Task: estimate the TASK on r²SCAN geometries result for ZnO (P63mc) with Bi on 6.25% of the Zn sites (2.6×10²¹ cm⁻³) (periodic array of neutral dopants, at the undoped r2SCAN lattice, no spin-orbit coupling) (remark: not checked against measurements).
Answer: Bi p level center in the CB above the VBM 4.55 eV, bottom of the Bi p level in the conduction band (above the valence band edge) 3.86 eV, top of the Bi p level in the conduction band above the valence band edge 5.51 eV, filling of the Bi p level in the conduction band 0.0 % and share on Bi of the Bi p level in the conduction band 38 %